Formula & Case & Theory & Remark & ⁹¹Zr dipolar hyperfine term T (A∥ = a$_{iso}$ + 2T) [MHz] \\
\hline
baddeleyite (O$_{2}$Zr) & yttrium on the zirconium site complexed with nitrogen on the oxygen site, charge +3, spin 1/2, on the O site with 3 Zr at a mean 2.09 Å, about C1 symmetry, nucleus: Zr with 6 O at 2.07 to 2.20 Å and 1 N at 2.42 Å, 2.42 Å from the atom with the most spin & DD-PBE0 on HSE06 geometries & the isotropic part lacks core polarization & 0.65 \\